1. trigonal Zn5HgMg2S8 [P3m1], neutral S vacancy (V_{S}) (site 8 of 8), 64-atom supercell, referenced to the pure elements: DFT (PBEsol) formation energy E_f 3.71 eV
2. triclinic Be2H3BO5 [P1], isolated sheet, N = 3 layers: optPBE-vdW calculated energy gap 0.00 eV
3. orthorhombic Mg2SiO4(010) surface [Fddd], 11.6 Å thin film: r2SCAN meta-GGA calculated energy gap 4.42 eV [experimental value: bulk Mg2SiO4 (forsterite, Pnma): optical gap = 7.5 eV (single crystal, onset of absorption, possibly excitonic, band gap may be higher, optical transmission)]
4. trigonal AlIn5As3Sb3 [P3m1], neutral Sb-on-As antisite (Sb_{As}) (site 2 of 3), calculated in a cell of 36 atoms: HSE06 hybrid DFT calculated ε(lowest unoccupied) − ε(highest occupied) 0.045 eV
5. hexagonal Ag2Eu2PAs [P-6m2], neutral Ag vacancy (V_{Ag}) (next to 3 P), calculated in a cell of 24 atoms: DFT (PBEsol) (remark: doubtful: the average over energy may be far from the value at the Fermi level itself, and can even change the other way) D(E) averaged from about 0.4 eV below to about 0.4 eV above EF 2.735 states/eV per atom
6. SiO2 [P1], Se substituting for O (site 8 of 8), 1 in 40: DFT (PBEsol) a-axis lattice constant 4.913 Å, unit-cell edge length b 7.207 Å, lattice parameter c 7.098 Å, average distance from the impurity site to the 2 nearest atoms 2.240 Å, lattice volume change on a per-atom basis 1.476 %
7. tetragonal Fe4ZrCaSi4 [P4/mmm]: SOGGA11 D(E) averaged from about 0.4 eV below to about 0.4 eV above EF 0.986 states/eV per atom, maximum atom-resolved spin moment 0.001 Bohr magnetons
8. Li2TiTeO6 [R3], Cd substituting for Li (3-fold site), 1 in 8: mBEEF (remark: doubtful: it includes the strain energy of another functional's geometry) energy of substitution 3.57 eV
9. tetragonal Fe7Mn(100) surface [I4/mmm], 5.9 Å thin film: MEAM (force field) specific surface energy 2.23 J/m^2
10. arsenopyrite-type IrN2, substitutional P on the N site (P_{N}) (site 1 of 2), 1 in every 32 substituted: DFT (PBEsol) (remark: doubtful: the cell isn't fully relaxed) energy of substitution -0.15 eV
11. rhombohedral WMn3O6 [R-3], substitutional Ta on the W site (Ta_{W}) (site 1 of 2), 1 in every 4 substituted: r2SCAN+rVV10 (remark: not the ground state) reflectance (589 nm) 17.88 %, refractive index at a wavelength of 589 nm 1.965, k (589 nm) 0.883, refractive index at a wavelength of 193 nm 2.119, k (193 nm) 0.992
12. Co6TaTi5, (010) thin film, ~12 Å thick ({110} of the parent cubic lattice): DFT (PBEsol) a-axis lattice constant 4.182 Å, unit-cell edge length b 5.919 Å, average distance from each atom to its closest neighbor 2.491 Å, geometric thickness (center to center of the outermost atoms) 10.61 Å
13. tetragonal CoCrV4 [P4/mmm]: r2SCAN+rVV10 D(E) averaged from about 0.4 eV below to about 0.4 eV above EF 0.983 states/eV per atom
14. trigonal ZnBaO2 [P3121]: r2SCAN+rVV10 ΔHf -2.31 eV atom⁻¹
15. orthorhombic Au2Ti3Zr3 [Pmm2], neutral Au vacancy (V_{Au}) (site 1 of 2), calculated in a cell of 32 atoms: r2SCAN meta-GGA D(E) averaged from about 0.4 eV below to about 0.4 eV above EF 1.063 states/eV per atom
16. monoclinic K2TeBr4I2(001) surface [C2/m], 19.3 Å thin film: HSE06 hybrid DFT calculated energy gap 2.67 eV
17. rhombohedral CrInO2 [R-3m]: DFT-LDA (remark: doubtful) D(E) averaged from about 0.2 eV below to about 0.2 eV above EF 0.263 states/eV per atom
18. rhombohedral Hg3Cd2S2Te3(11-20) surface [R3m], 8.8 Å thin film: DFT (PBEsol) VBM depth below vacuum 5.23 eV
19. trigonal TcCoCl6 [P-31m], neutral H interstitial (H_{i}), 24-atom supercell, referenced to the pure elements: r2SCAN+rVV10 (remark: doubtful) formation energy E_f 0.67 eV
20. orthorhombic Al5In2Sb7 [Imm2]: DD-PBE0 calculated widest band gap in the vicinity of the Fermi level 1.361 eV, calculated ε(lowest unoccupied) − ε(highest occupied) 1.361 eV
21. L12 TaCo3 [Pm-3m], Sb substituting for Ta, 1 in 8: optB86b-vdW (remark: doubtful: it includes the strain energy of another functional's geometry) energy of substitution 1.50 eV
22. orthorhombic IrBaO2 [Cmcm]: HSE06 hybrid DFT calculated energy gap 0.00 eV
23. Ti2AlC MAX phase [P63/mmc], W substituting for Al, 1 in 8: optB88-vdW (remark: doubtful: it includes the strain energy of another functional's geometry) energy of substitution 2.43 eV
24. Hf2Sn2S5Se3 [P3m1], neutral Hf interstitial, 48-atom cell: HSE06+D3(BJ) (remark: doubtful) net magnetic moment of the simulation cell (spin only) 0.500 Bohr magnetons, maximum atom-resolved spin moment 0.069 Bohr magnetons